Computed values

## La3RhPt2In3 [P-62m], (10-10) surface, 6.6 Å film
DFT-HSE06 results
work function φ: 2.73 eV

## (100) Mg2Sr3Ba3 surface [Immm, no. 71], 8.9 Å thick film
HISS results
work function φ: 2.51 eV

## VRu3, (111) film, about 9 Å thick, with Zn for the outermost Ru
DFT-HSE06 results
work function φ: 4.79 eV

## (010) NiNbZrP surface [P21/m, no. 11], 8.9 Å thick film
TM results
work function φ: 3.83 eV

## PdMgF4, thin (010)-oriented layer, ~13 Å slab cut parallel to {110} of the tetragonal parent structure, with Br occupying the outermost F sites
DFT-PBEsol results
work function φ: 6.68 eV

## (110) Ni4Cr surface [I4/m, no. 87], 7.8 Å thick film
optB88-vdW results
work function φ: 4.21 eV

## (100) SnCuAg2 surface [Pmmn, no. 59], 6.9 Å thick film
DFT-r2SCAN results
work function φ: 4.53 eV

## (100) BiGaO4 surface [Cmmm, no. 65], 9.9 Å thick film
DFT-PBEsol results
work function φ: 7.09 eV

## (100) Zn2Mg2Sr surface [I4/mmm, no. 139], 6.6 Å thick film
r2SCAN+rVV10 results
work function φ: 3.26 eV

## (010) ZnRh2Y2 surface [C2/c, no. 15], 10.6 Å thick film
r2SCAN+SOC results
work function φ: 3.30 eV

## (100) Nb2LaKO6 surface [I-42m, no. 121], 8.5 Å thick film
DFT-PBEsol results
work function φ: 2.95 eV

## (10-10) AgZr2Sc6 surface [P-62m, no. 189], 14.6 Å thick film
WC results
work function φ: 2.78 eV

## (11-20) InNbS2 surface [P-6m2, no. 187], 6.6 Å thick film
DFT-PBEsol results
work function φ: 4.33 eV

## (001) Al3Y2Si2 surface [C2/m, no. 12], 12.9 Å thick film
r2SCAN+SOC results
work function φ: 3.73 eV

## VRh3Ga2 [P4/mmm], (110) surface, 8.0 Å film
DFT-PBEsol results
work function φ: 4.77 eV

## (001) CrCoP2 surface [P21/m, no. 11], 5.8 Å thick film
r2SCAN+SOC results
work function φ: 5.34 eV